compound; space group; system; method; remark; enthalpy of formation [eV/atom]
ordered Al0.625Ga0.375P0.75Sb0.25; Cm; -; DFT-HSE06; doubtful: it includes the strain energy of another functional's geometry; -0.5
RhNi2Cu5; C2/m; -; DFT-PBEsol; -; 0.1
Nb3Mo3SiGe; R3; -; r2SCAN+rVV10; -; -0.4
MgLa3O; Pmmm; -; optB86b-vdW; -; -1.2
Ga2GeTe4; I-4m2; -; DFT-PBEsol; -; -0.1
VPt4; C2/m; -; DFT (LDA); doubtful: it includes the strain energy of another functional's geometry; -0.4
ordered RbMg0.5Zn0.5F3; Fm-3m; -; PET-MAD-S 1.6 (machine-learned potential); -; -3.2
BaPtBiO6; P-31c; -; DFT-r2SCAN; -; -1.3
WCo4Al3; I4/mmm; -; TM; -; -0.4
Ba3As2Sb; P-62m; -; SCAN; doubtful: it includes the strain energy of another functional's geometry; -1.2
CaTaNbCo3; I4/mmm; -; DFT-r2SCAN; doubtful: it includes the strain energy of another functional's geometry; 0.0
V2Al; Fmmm; -; DFT-HSE06; -; -0.2
Zr5In2Sn; I4/mmm; -; OFR2; doubtful: it includes the strain energy of another functional's geometry; -0.4
Ag3InSn3Bi; Pmm2; -; DFT-PBEsol; -; 0.1
BaTaAs2; P63/mmc; -; SCAN; doubtful: it includes the strain energy of another functional's geometry; -0.7
BaCa3Au6Cu2; R3m; -; r2SCAN+rVV10; -; -0.5
VCrPt6; P4/mmm; -; DFT-HSE06; -; -0.5
Y3PS2; C2/c; -; MACE-MPA-0 (machine-learned potential); -; -1.9
CaCu3O4; Cmmm; -; DFT-HSE06; doubtful: it includes the strain energy of another functional's geometry; -1.3
La5V2O12; C2/m; spins ferromagnetic; DFT-r2SCAN; -; -3.5
Zn3CdS2Se2; R-3m; -; DFT-r2SCAN; -; -0.6
CoTl2; Fddd; -; DFT-r2SCAN; -; 0.3
Fe10InSn; C2/m; -; mBEEF; doubtful: it includes the strain energy of another functional's geometry; 0.0
PtAgSn6; R-3; -; DFT-HSE06; -; -0.1
NaLaSn2O6; P4/mmm; -; DFT-PBEsol; -; -2.2
ScInS2; R3m; -; DFT-HSE06; -; -1.4
SnMo3S2Se4Te2; P3m1; -; rev-vdW-DF2; -; -0.6
C18H8N4Te2; C2/m; -; r2SCAN+D3(BJ); -; 0.1
Hg4SnS4Te; R3m; -; rev-vdW-DF2; -; -0.2
corundum-type Mg4Ta2O9; -; 50% unlike-species pairs, P-3c1 ordering; SevenNet-l3i5 (machine-learned potential); -; -2.8
ordered In0.5Ga0.5P0.5Sb0.5; R3m; -; DFT-r2SCAN; -; -0.2
V2S3 (vanadium(III) sulfide); R-3c; -; r2SCAN-L; doubtful: it includes the strain energy of another functional's geometry; -1.0